First-principles data

interfacial B in Mo(110)/bcc Ta(110) matched in a coincidence cell, interfacial solute density of one atom per 0.63 nm², 9:8 surface cells in coincidence at 19.5°, tantalum layer strained by 1.1% and 1.1% by r2SCAN (remark: this method missed its lab check; an idealized interface, with no sites tried inside the Ta; an atom of the conductor has entered the other material) => Rice-Wang change in work of separation per solute atom, solute on the Ta fracture surface (negative if embrittling) -1.28 eV, ΔW_sep per unit area, solute staying with the Ta slab on separation -0.32 J/m²
the (31-42) twin boundary in hcp Ru by r²SCAN + Landauer transport (remark: this method missed its lab check) => resistance-area product 0.841 fΩ m², mean probability of electron backscattering at the interface 56.5 %, G/A (Landauer) 0.6720 ×10¹⁵ S/m²